Simulation summary

crystal, space group, case, functional, remark, result, measured
InCuPbS3, #63, -, TPSS, doubtful: it includes the strain energy of another functional's geometry, E_f -0.42 eV atom⁻¹, -
Al5P2AsSb2, #160, "R3m ordered phase, 29% dissimilar pairs", HSE, -, cell volume per atom 24.3 Å³/atom, -
InGeP, #156, (0001)-plane biaxial strain: +1.5%, HSE, -, cell parameter a 4.173 angstrom; length of lattice vector c 10.09 angstrom; calculated density 4.765 g/cm³; ⟨d_NN⟩ 2.479 angstrom; min. In–1NN distance 2.531 angstrom; longest In–X distance (X = first-shell neighbor) 2.661 angstrom, -
V5Se2, #139, -, TASK, -, DOS within ~0.2 eV of E_F 0.788 states/eV per atom, -
LaPd4Ga, #65, -, PET-OMat-S (machine-learned potential), -, B_0 120 GPa, -
Li2ThAs2, #164, -, HSE, -, "elastic modulus C33 94.31 GPa; elastic modulus C44 33.89 GPa; Poisson's ratio ν_H in the Hill approximation 0.220; longitudinal wave velocity of the polycrystalline aggregate 4.268 km s⁻¹; speed of sound (shear waves, polycrystal) 2.556 km s⁻¹; θ_D from elastic constants 299.9 K", -
CuCdAlSe3, #8, -, HSE, -, calculated band gap E_g 1.39 eV, -
Cr4InGa, P4/nmm, -, r²SCAN, doubtful, E_f 0.16 eV atom⁻¹, -
NbRu2Zn, #225, -, vdW-DF2, -, E_f -0.26 eV atom⁻¹, -
Co2NiAg3, #156, -, GGA-PBEsol, -, total magnetic moment per atom 0.68 μB per atom, -
Th2CrSnN2As2, #115, -, r²SCAN, -, total magnetic moment per atom 0.47 μB per atom, -
Cr2Co3Ir3, #69, -, HSE, doubtful: the cell isn't fully relaxed, calculated band gap E_g 0.00 eV, -
rocksalt SiC, #225, -, r²SCAN, -, calculated density 4.076 g/cm³; ⟨d_NN⟩ 2.014 angstrom; cell parameter a 4.028 angstrom; min. NN distance for Si 2.014 angstrom, "SiC (phase not stated): density = 3.16 g/cm³ (ceramic, 293 K, sintered)"
PdPb4, #68, -, LDA (VWN), doubtful, DOS within ~0.2 eV of E_F 0.397 states/eV per atom, -
Nb3MoRu2, P4/mmm, -, RPA@r²SCAN, -, E_f -0.24 eV atom⁻¹, -
La4SeS3O4, #8, at a pressure of 2 GPa, PBEsol+D3, -, calculated band gap E_g 1.10 eV, -
LaY2In3Se6, #15, -, r²SCAN, -, cell volume per atom 29.7 Å³/atom, -
ZrTiPd2Cu2Al2, P-4m2, "+2.25% uniaxial strain along [001], other dimensions held", GGA-PBEsol, -, DOS within ~0.2 eV of E_F 0.470 states/eV per atom; energy relative to the unstrained structure 3.944 meV per atom; σ_uniaxial (tensile > 0) 4.016 GPa, -
BaMg2Si2O7, #15, (001)-plane biaxial strain: +3%, r²SCAN, -, lowest zone-center optical phonon frequency (negative if imaginary) 49.30 cm⁻¹, -
ordered TaAs0.5P0.5, #44, "Imm2 ordered phase, 50% dissimilar pairs", GGA-PBEsol, -, cell volume per atom 16.3 Å³/atom, -
YAuO2, P63/mmc, "+1% biaxial strain in the (0001) plane, other dimensions held", GGA-PBEsol, -, "lowest zone-center optical phonon frequency (negative if imaginary) 28.09 cm⁻¹; orientationally averaged electronic relative permittivity ε_r,∞ 5.597; n_avg (long-wavelength limit, mean over directions) 2.366; n_e − n_o -0.116", -
Y2Co5P2, #123, (001)-plane biaxial strain: -1.5%, SevenNet-0 (machine-learned potential), -, cell volume per atom 14.0 Å³/atom, -
La2YLuO6, Pm, -, MACE-MPA-0 (machine-learned potential), -, cell volume per atom 14.9 Å³/atom, -
Nb8Ag, #139, -, SevenNet-0 (machine-learned potential), -, E_f 0.09 eV atom⁻¹, -